| formula | space group | system | functional | remark | result |
|---|---|---|---|---|---|
| gaseous CHF3⁺ | - | doublet, cation of: trifluoromethane | ωB97X-D3(BJ) | - | zero point energy (ZPE) 0.493 eV; lowest vibrational frequency in the harmonic approximation 518 cm⁻¹; largest harmonic wavenumber 1466 cm⁻¹ |
| polar orthorhombic (Pca21) ZrO2 with Al on 6.25% of the cation sites and compensating vacancies on 1.56% of the O sites | - | (001) thin film under +1% epitaxial strain, equal biaxial, one Zr30Al2O63 SQS supercell, single-domain, Cartesian 1 along the longest lattice vector of the polar cell, 3 along +P with fluorite as the zero of polarization | r2SCAN | not checked against measurements; the polar phase is strongly distorted | elastic tensor component C44 67 GPa; elastic tensor component C55 40 GPa; elastic tensor component C66 75 GPa |
| rutile TiO2 with 1 Ti replaced by Y and 1 interstitial lithium in a supercell of 8 formula units | - | lowest-energy arrangement identified, unstressed, P1, a ≤ b in the ideal rutile setting, single-domain constant-strain response at 0 K | r²SCAN+rVV10 with PBEsol's Born charges and ε∞ | this method missed its lab check; the cell is polar, so this may be a frozen ferroelectric's response; undoped rutile TiO2 comes out much too soft | avg. static dielectric constant κ 55.2; a-axis static dielectric constant 39.6; static dielectric constant along b 49.1; static permittivity ε_c 76.9 |
| rhombohedral ZnInGaO4 | #160 | substitutional Ce impurity at the In site (Ce_In) | DD-RSH-CAM | less sure for a partly filled d or f shell; the host's gap may be too wide; not checked against measurements | charge-state transition level (+/0) referenced to the VBM 3.83 eV; charge-state transition level (+/0) under the CBM 0.63 eV |
| bare Ru(0001) surface | - | tetrakis(dimethylamido)hafnium adsorbed on a full inhibitor layer of butanal (bound by butanal → C4H7O* + ½ H2; 3.8 per nm²), less one molecule per cell,, 1.57 nm² slab cell, gas phase at 10 Pa | transition-state theory on rev-vdW-DF2//r²SCAN+rVV10 | not checked against measurements; with estimated vibrations | lg θ_eq for molecular adsorption at 250 °C, with no reactions considered -13.3 |
| amorphous In-Zn oxide (In:Zn = 1:3) | - | O atom (bonded to 2 In and 2 Zn; 3.90 Å from the defect) (the higher in coupling of 2 such) at an O vacancy holding one H (charge -1; as H on metal; the missing O was bonded to 1 In and 3 Zn; nearest metals In at 1.4 Å, Zn at 1.8 Å, Zn at 2.1 Å, Zn at 2.7 Å and Zn at 3.3 Å) | HSE06 on r²SCAN geometries | such values missed their lab check; a learned potential made the glass; it may ionize in a larger cell; metals trap two of the electrons, and in HSE06 such forms are almost never as stable as charge +1 | C_Q(¹⁷O) 2.22 MHz |
| amorphous In-Ga-Zn-O (In:Ga:Zn = 1:3:2) | - | Zn atom (bonded to 4 O at 1.92 to 2.08 Å), defect-free quenched configuration #1 | r²SCAN with semicore states | such values missed their lab check; a learned potential made the glass | C_Q(⁶⁷Zn) 23.7 MHz |
| the reaction Ti(CH3)* + H* → Ti* + CH4* on N/Ti-terminated TiN(100) | - | - | harmonic transition-state theory on rev-vdW-DF2 | this method missed its lab check on barriers; the saddle is only one stage's, and another may be higher; a lower minimum lies just before the saddle; DFT didn't follow the whole path | log10 k_fwd (s⁻¹ per site, unit coverages) at 200 °C 11.0; log10 k_fwd (s⁻¹ per site, unit coverages) at 300 °C 11.4; log10 k_fwd (s⁻¹ per site, unit coverages) at 400 °C 11.8 |
| beta-Si3N4 | P63/m | Ti on Si's site next to interstitial H, charge 0, spin 1/2, about Cs symmetry, nucleus: Si with 4 N at 1.69 to 1.76 Å, 2.96 Å from the atom with the most spin, mean of 2 alike | PBEsol on HSE06 geometries | - | ∫(ρ↑ − ρ↓) dV over the atom's Voronoi cell 0.018 electrons |
| Cl transfer from adsorbed Al(CH3CH(CH2)CH3)2Cl to the Al-terminated θ-CuAl2(001) surface (leaving adsorbed Al(CH3CH(CH2)CH3)2) | - | - | harmonic transition-state theory on r²SCAN+rVV10//rev-vdW-DF2 | the same calculation in rev-vdW-DF2 missed its lab check on barriers | 200 °C forward rate constant, log10(k/s⁻¹) 8.1; 300 °C forward rate constant, log10(k/s⁻¹) 8.9; 400 °C forward rate constant, log10(k/s⁻¹) 9.5; log10 of the backward rate constant in site⁻¹ s⁻¹ at 300 °C and unit coverages 11.7; log₁₀ of the surface reaction probability per collision from the gas phase at 300 °C 0.0 |
| one oxygen atom incorporated on the silicon sublattice in the outermost plane of the silicon-terminated (10-12) face of TaSi2 | - | O displaced from the lattice site after relaxation | r²SCAN+rVV10 on rescaled rev-vdW-DF2 geometries | the same calculation in rev-vdW-DF2 missed its lab check on pure metals | energy to replace one silicon atom with oxygen, using gaseous H2O minus H2 as the source and solid silicon as the sink -0.41 eV; segregation energy E_seg with respect to the same type of site at a depth of 4.2 Å (negative if this site is favoured) -3.11 eV |
| amorphous In-Ga-Zn-O (In:Ga:Zn = 10:1:1) | - | In atom (bonded to 6 O; 3.66 Å from the defect) (the higher in coupling of 2 such) at an O vacancy holding two H (charge 0; as two H on metals; the missing O was bonded to 4 In; nearest metals In at 2.1 Å, In at 2.2 Å, In at 2.3 Å, In at 2.3 Å and In at 3.4 Å) | HSE06 on r²SCAN geometries | such values missed their lab check, which had only other elements; a learned potential made the glass | ¹¹⁵In nuclear quadrupole coupling constant (C_Q) 205 MHz |
| appearance of Cl⁺ from gaseous GaCl2(OCH2CF3) under electron impact (co-products: GaCl(OCH2CF3) + 2 e⁻) | - | - | r²SCAN-D4//ωB97X-D3(BJ) | not checked against measurements | 0 K thermochemical threshold energy 17.20 eV |
| gas-phase dissociation TiCl(OMe)⁺ → Ti(OMe) + Cl⁺ | - | - | ωB97M-V//ωB97X-D3(BJ) | not checked against measurements; a ground state's spin is unsure | dissociation energy at 0 K 11.11 eV |
| gas-phase reaction Mo(NtBu)2(OiPr)2 → Mo(NtBu)2(OiPr) + OiPr | - | - | PBE0-D3(BJ) | - | Mo-O bond distance to the departing ligand in the reactant complex 1.887 Å; total Wiberg-Mayer bond order to the leaving ligand 0.81; relaxed stretching force constant of the bond being broken 357 N/m; Σq_Bader over the atoms of the leaving ligand, reactant state -0.56 e; electronic dissociation energy to frozen fragments 414 kJ/mol |
| Si(CH3)2(OC(CH3)(CHC(CH3)(O)))* on Ni(111) | - | - | rev-vdW-DF2 | this method missed its lab check | reaction energy of formation from gaseous CH4, H2O, SiH4 and H2 3.16 eV |